Calculated properties

HSE03 predicts that Cu2Au2Ag (No. 15) (under biaxial strain of +1.5% in the (001) plane) has a volume of 15.7 Å^3/atom.

r²SCAN+D4 predicts that AuCu2PS4 (No. 121) has a calculated band gap of 1.13 eV.

HSE06 gives LaLuP2 (No. 166) a density of states within about 0.2 eV of the Fermi energy of 0.042 states/eV per atom.

HSE06 predicts that ZrRh2Li (P4/mmm) has a density of states within about 0.2 eV of the Fermi energy of 0.354 states/eV per atom and a mean carrier speed at the Fermi energy of 6.466 10⁵ m/s.

PBEsol gives Y4CNS2 (No. 10) an intrinsic resistivity at 300 K of 19.6 μΩ cm.

AM05 gives PdNi2AgSn2 (Cmmm) (+0.8% biaxial strain in the (100) plane) a volume of 17.6 Å^3/atom.

r2SCAN predicts that Zr2NbCo2 (No. 71) (under biaxial strain of +2.4% in the (001) plane) has a density of states within about 0.2 eV of the Fermi energy of 0.809 states/eV per atom, a strain energy per atom of 15.92 meV per atom and an average in-plane normal stress (+ tensile, − compressive) of 6.282 GPa.

HSE06 predicts that Sr3Al2As3P (No. 5) (uniaxial strain ε = +2.4% along [100]) has a calculated band gap of 1.82 eV.

rVV10 gives ordered VS0.5SeTe0.5 (No. 156) (remark: without LO-TO splitting) a highest Γ-point phonon frequency of 319 cm-1.

PET-MAD-S 1.6 (machine-learned potential) predicts that Pt3Cd (No. 221) (under biaxial strain of -1.6% in the (001) plane) (remark: without LO-TO splitting) has a highest Γ-point phonon frequency of 194 cm-1.

r2SCAN gives Ta2TiAl9 (No. 69) a volume of 15.6 Å^3/atom.

PBEsol gives TlNbO3 (No. 99) (remark: doubtful: it relaxed to a cell whose proportions differ from the given one's by over 8%) a volume of 15.6 Å^3/atom.